Calculated properties

r2SCAN+SOC predicts that the (101) surface of NbPd₂Al₃ (P4/mmm, no. 123) (d_slab = 11.3 Å) (remark: doubtful) has an electronic DOS in a window of about ±0.2 eV centered on the Fermi energy of 0.412 states/eV per atom.